Calculated properties

Task: estimate the r2SCAN+rVV10 result for Mg1 Pt1 Sn1 (F-43m).
Answer: average volume per atom 20.6 Å^3/atom

Q: What does r2SCAN+rVV10 give for Mo1 Zn1 (I4/mmm) (+1% biaxial strain in the (100) plane)?
A: The average volume per atom is 14.9 Å^3/atom.

Q: What does DFT-PBEsol give for Ag2 Bi1 La1 O2 Se2 (P4mm) (remark: doubtful)?
A: The mh* (harmonic average over directions) is 1.032 m_e.

Task: estimate the r2SCAN+rVV10 result for TaMoCo5Pt (P4/mmm).
Answer: magnetization M 0.25 μ_B/atom